Calculated properties

MgZnTe2 (I-42d) by PET-MAD-S 1.6 (machine-learned potential) → atomic volume 31.0 Å3/atom
Ti2Cr (Cmcm, #63), at 8 GPa by r²SCAN → atomic volume 14.3 Å3/atom
MgCuPdZn (F-43m) by MACE-MPA-0 (machine-learned potential) → atomic volume 14.8 Å3/atom
Au4SnSiBi4 (Pm, #6), +1.5% equibiaxial strain in (001) by r²SCAN → atomic volume 26.5 Å3/atom